First-principles data

trigonal GaAlN<sub>2</sub> in #156, under biaxial strain of +2% in the (0001) plane
functional: HSE06@PBE
computed minimum direct energy gap: 3.890 eV

cubic AuScHg<sub>2</sub> in #225
functional: PBE
C<sub>44</sub>: 45.91 GPa
Voigt-Reuss-Hill Poisson ratio ν<sub>VRH</sub>: 0.418

ordered Hg0.5Cd0.5Se0.25S0.25Te0.5 in Pmm2
functional: Stillinger-Weber (force field)
K<sub>0</sub>: 49 GPa

hexagonal BTO in #194
functional: PBE
cell parameter a: 5.775 Å
c-axis length: 14.07 Å
volumetric mass density: 5.718 g/cm³
avg. NN distance r<sub>NN</sub>: 2.159 Å
minimum first-shell coordination distance d<sub>min</sub> of Ba: 2.837 Å
longest Ba–X distance (X = first-shell neighbor): 3.010 Å
experimental value: a = 5.724, c = 13.965 Å (6H perovskite), density 5.8 g/cm³ (hexagonal)

monoclinic In8TeSSe6 in Cm, #8, (100) in-plane biaxial strain of -0.8%
functional: PBE+D3(BJ)
orientationally averaged effective hole mass (harmonic average): 0.147 m_0
E(ε) − E(0): 0.888 meV/atom
half-trace of the in-plane stress tensor (compression negative): -0.602 GPa

Ti5CN4 in I4/m, +1.6% biaxial strain in the (001) plane
functional: PBE
computed bandgap: 0.0 eV

rock salt indium(III) nitride, with the lattice vectors of ScN
functional: PBEsol
G<sub>VRH</sub>: 143.0 GPa
E<sub>VRH</sub>: 370.4 GPa
C<sub>11</sub>: 505.2 GPa
C<sub>12</sub>: 199.0 GPa
C<sub>44</sub>: 136.6 GPa

rhombohedral TiSi<sub>6</sub>C<sub>7</sub> in #160, uniaxial strain ε = +1.5% along [0001]
functional: rSCAN
orientationally averaged effective hole mass (harmonic average): 0.766 m_0

trigonal potassium aluminum molybdate in #164, at a pressure of 1.5 GPa
functional: GLLB-SC
computed bandgap: 6.1 eV

monoclinic YLuF<sub>6</sub> in #10
functional: PBE
K<sub>0</sub>: 85 GPa

hexagonal Sn<sub>6</sub>SiO<sub>8</sub> in #186
functional: LDA
computed minimum direct energy gap: 1.684 eV

InGe2SbS5, sheet, +2.4% biaxial strain in its plane
functional: LDA
remark: doubtful
E<sub>vac</sub> − E<sub>CBM</sub>: 5.2 eV